First-principles data

LuEuCl6 (P-6, no. 174) by DFT-PBEsol -> computed band gap Eg 0.00 eV
Al2InP3 (P3m1, no. 156) by HSE06@PBE -> computed minimum direct band gap 2.740 eV
cotunnite-type CaH2 (Pnma, no. 62), -2.4% biaxial strain in the (010) plane, other dimensions held by DFT-PBE (remark: doubtful: the result may have an error that comes from the set-up or the analysis) -> me* 0.72 m_0
BiLiO2 (P4mm, no. 99) by DFT-PBE -> harmonic average of the effective mass of holes over crystal directions 0.709 m_0
ordered Ge0.875Si0.125C (P3m1, no. 156), +1.6% biaxial strain in the (0001) plane, other dimensions held by DFT (LDA) -> average DOS within approximately ±0.4 eV of the Fermi level 0.172 states/eV per atom
AgAlC2O6 (R-3) by MACE-MPA-0 (machine-learned potential) -> compression modulus 85 GPa
B2NP (P-6m2, no. 187) by rev-vdW-DF2 -> volume per atom 12.3 Å^3/atom
NiTi3Mg2C (Fd-3m, no. 227) by DFT-PBE -> highest spin magnetic moment among all atomic sites 0.000 μ_B
SnCuAg2 (P21/m, no. 11), +1.2% biaxial strain in the (001) plane by DFT-PBE -> lattice parameter along the a axis 5.026 Å, unit-cell edge length b 4.716 Å, length of lattice vector c 6.058 Å, calculated density 9.205 g/cm3, mean nearest-neighbor separation 2.807 Å, minimum distance from Sn to its nearest neighbors 2.766 Å
ordered Ta0.5Nb0.5C (R-3m, no. 166) by DFT-PBE -> heat of formation -0.65 eV per atom
TiHfSn2O6 (Amm2, no. 38), +1.2% uniaxial strain along [001] by PET-MAD-S 1.6 (machine-learned potential) -> elastic strain energy 0.632 meV/atom, uniaxial normal stress (compression negative) 1.240 GPa
Al2Mn2CaO7 (C2/c, no. 15) by PBE+U -> lattice parameter along the a axis 13.41 Å, unit-cell edge length b 8.944 Å, length of lattice vector c 5.688 Å, conventional unit-cell parameter β 103.2 °